First-principles data

Calculations on Hf2TaNbSi2 in Immm with OFR2 yield a calculated band gap of 0.00 eV.
With HSE, we obtain for InB4N3As2 in R3m a calculated band gap of 0.00 eV.
Calculations on Ag4Au2TaNbSe7S in Pm with DD-RSH-CAM yield a calculated band gap of 2.57 eV.
With DD-r²SCANH+SOC, we obtain for HgZn4Te5 in R3m (under 1.5 GPa) a calculated band gap of 1.26 eV.
With HSE06+D3, we obtain for Be3ZnAt8 in C2 a calculated band gap of 3.57 eV.
With HISS+SOC, we obtain for InAlP2 in I-42d (-1.5% (001) biaxial strain) a calculated band gap of 2.61 eV. Experiment gives Al0.5In0.5P (alloy, F-43m) a smallest direct gap of 2.61 eV (film, 6e+17 carriers per cm³, p-type cladding layer in laser structure, photoreflectance).
With HSE, we obtain for Ni5SiAs in P4/mmm (+1% [001] uniaxial strain) a calculated band gap of 0.00 eV.
Calculations on MoCu2 in I4/mmm (keeping the NbCu2 lattice) with HSE yield a calculated band gap of 0.00 eV.